First-principles data

formula & system & functional & remark & d(Ge–C) at the TS (bond formed) [Å] & d(H–C) at the TS (bond formed) [Å] & d(Ge–H) at the TS (bond cleaved) [Å] & lower bound on ν‡ (imaginary mode, absolute value) [cm⁻¹] \\
\hline
otherwise H-covered 4H-SiC(000$\bar{1}$) & reaction GeH4(g) → GeH3* + H* (dissociative adsorption) at two neighbouring top atoms (bare C and bare C), 0.98 nm² cell & r2SCAN+rVV10 & its electronic state is in doubt; the saddle covers only part of the step & 4.38 & 1.76 & 1.59 & 127 \\